With PBE, we obtain for TiO2 [Pnma] a heat of formation of -3.02 eV/atom. As measured, TiO2 (phase not stated) has a formation enthalpy of -944.7 kJ/mol, or -3.264 eV/atom (298 K).
Calculations on Mo₃O (molybdenum oxide) [P3̄1c] (pressurized to 4.5 GPa) with PBEsol yield a calculated band gap of 0.00 eV.
Calculations on GaAl₂InO₆ (gallium aluminum indium oxide) [R3] (under +2.25% shear between [11̄00] and [0001]) with r2SCAN yield a strain energy Es of 1.533 meV/atom and a shear component of the stress tensor of 2.224 GPa.
Calculations on CuFeC₂O₆ [R3̄] with r2SCAN+rVV10 yield a heat of formation of -1.37 eV/atom.
Calculations on CdZnS2 [P3m1] with r2SCAN yield a unit-cell edge length a of 3.965 Å, a unit-cell edge length c of 19.73 Å, a theoretical density of 4.486 g/cm3 and a mean distance to the closest neighbouring atom of 2.398 Å.
With r2SCAN+rVV10, we obtain for the Ru-Rh-Co-Al compound Ru₃RhCo₂Al₆ [Cmmm] (+1.6% (001) biaxial strain, out-of-plane dimension fixed) an electronic DOS in a window of about ±0.4 eV centered on the Fermi energy of 0.545 states/eV per atom.
With MACE-MPA-0 (machine-learned potential), we obtain for HfTi3Si4 [P21/m] (-2.25% uniaxial strain along [100], other dimensions held) a strain energy Es of 7.411 meV/atom and a uniaxial stress (tension positive) of -7.009 GPa.
With PBEsol, we obtain for Co₂HfSi₂ (cobalt hafnium silicide) [I4/mmm] (-1.2% biaxial strain parallel to (001)) an average volume per atom of 12.8 Å^3/atom.